DFT results

## calcite-type AlBO3 (R-3c), compare: mixture
RPBE against the same mixture relaxed again results
energy above the competing-phase mixture (RPBE): 61 meV/atom